Calculated properties

1. Ba2SrZrTi2O9 (space group P-3m1): rigid-ion Morse (force field) K_0 167 GPa
2. Sc3In2N5 (space group C2/m): PET-OMAD-S (machine-learned potential) K_0 187 GPa
3. NiRu3Si8 (space group Pm-3m): PET-OMat-S (machine-learned potential) K_0 160 GPa
4. GaMoSi (space group P3212, No. 153): PET-OMAD-S (machine-learned potential) K_0 176 GPa
5. Mg2Cd2ZnHgTe6 (space group C2): r²SCAN K_0 41 GPa
6. O8Si2TiZr (space group P1, No. 1): GGA-PBEsol K_0 11 GPa
7. ordered Hf0.75Zr0.25N (space group Pm-3m, No. 221): SevenNet-0 (machine-learned potential) K_0 275 GPa
8. CdCu4MnS8Sn2 (space group Amm2, No. 38): PET-OMat-S (machine-learned potential) K_0 64 GPa